Calculated properties

At the r2SCAN level, ZrSi$_{3}$C$_{4}$ in #115 (remark: doubtful) shows a total (electronic + ionic) dielectric constant of 14.
At the PBEsol level, NaPtPS4 in I4/mcm (at 0.5 GPa) shows a total (electronic + ionic) dielectric constant of 8.
According to GAM, tetragonal silicon disulfide in #122 has a total (electronic + ionic) dielectric constant of 7.
According to PBEsol, LiSr$_{2}$AgO$_{4}$ in #123 (remark: doubtful) has a total (electronic + ionic) dielectric constant of 14.
At the PBEsol level, CsCaP in #129 (+1% biaxial strain in the (001) plane, other dimensions held) shows a total (electronic + ionic) dielectric constant of 13.
At the r2SCAN level, AuZn2AlTe4 in I-42m (on the lattice of AgZn2AlTe4) (remark: doubtful) shows a total (electronic + ionic) dielectric constant of 12.
As measured, BaO (Fm-3m) at ambient pressure has a static permittivity of 34 (298 K). According to LDA, rock-salt barium oxide (at 8 GPa) has a total (electronic + ionic) dielectric constant of 54.
At the PBEsol level, TiNiGe half-Heusler shows a total (electronic + ionic) dielectric constant of 28.
According to PBEsol, Ba$_{2}$Cu$_{2}$Cd$_{2}$S$_{5}$ in #12 (-2% uniaxial strain along [001]) (remark: doubtful) has a total (electronic + ionic) dielectric constant of 16.
According to PBEsol, Mg2CdZnSe2S2 in C2 has a total (electronic + ionic) dielectric constant of 8.
According to PBEsol, BaMgTe$_{2}$ in #166 has a total (electronic + ionic) dielectric constant of 17.
According to r2SCAN, CaCdO$_{2}$ in #152 (on the lattice of SrCdO2) has a total (electronic + ionic) dielectric constant of 12.
According to r2SCAN, CsScS$_{2}$O$_{8}$ in #164 (on the lattice of RbScS2O8) has a total (electronic + ionic) dielectric constant of 6.
At the r2SCAN level, Na3MoO3F3 in R3 shows a total (electronic + ionic) dielectric constant of 6.
At the r2SCAN level, CaZn2WO6 in R3 shows a total (electronic + ionic) dielectric constant of 20.
According to PBEsol, TaInF$_{6}$ in #225 has a total (electronic + ionic) dielectric constant of 8.
According to PBEsol, CsKRb2Mg4As4 in I4mm (remark: doubtful) has a total (electronic + ionic) dielectric constant of 12.
According to r2SCAN, CuBS2 in I-42d (+2% biaxial strain in the (110) plane) has a total (electronic + ionic) dielectric constant of 9.
At the PBEsol level, barium calcium tungstate in #12 shows a total (electronic + ionic) dielectric constant of 28.
At the PBEsol level, BeCuAgSiS$_{4}$ in #82 shows a total (electronic + ionic) dielectric constant of 9.
Experimentally, Mg2SiO4 (forsterite, Pnma) at ambient pressure has a static permittivity of 6.2 (at 1 MHz). According to r2SCAN, magnesium orthosilicate in #122 (at 6 GPa) has a total (electronic + ionic) dielectric constant of 8.
At the r2SCAN+D3(BJ) level, LiVF$_{6}$ in #12 (-1.2% uniaxial strain along [001]) shows a total (electronic + ionic) dielectric constant of 7.
According to r2SCAN+D3(BJ), SrHOBr in #186 has a total (electronic + ionic) dielectric constant of 6.
At the r2SCAN level, SrPbF6 in R-3 (remark: doubtful: the cells may differ in a second way, such as a distortion that only some of them made, so their differences needn't come from the stated change) shows a total (electronic + ionic) dielectric constant of 5.